Computed values

r²SCAN shifted to the HSE06 gap gives Ti$_{2}$ON$_{2}$ in P1 a calculated absorption onset relative to the band gap of 0.56 eV, a lowest photon energy with direct absorption coefficient α$_{dir}$ ≥ 10 μm⁻¹ of 3.03 eV, a direct contribution to the absorption coefficient at 589 nm of 0.0099 per μm and a η$_{max}$ of an ideal 0.5 μm thick solar cell (direct transitions only) of 10.5 %.
r²SCAN+rVV10 shifted to the HSE06 gap predicts that Sr$_{2}$SnTe$_{2}$S$_{2}$ in P2$_{1}$/m has a calculated absorption onset relative to the band gap of 0.70 eV, a lowest photon energy with direct absorption coefficient α$_{dir}$ ≥ 10 μm⁻¹ of 2.16 eV, a direct contribution to the absorption coefficient at 589 nm of 3.3 per μm and a η$_{max}$ of an ideal 0.5 μm thick solar cell (direct transitions only) of 15.4 %.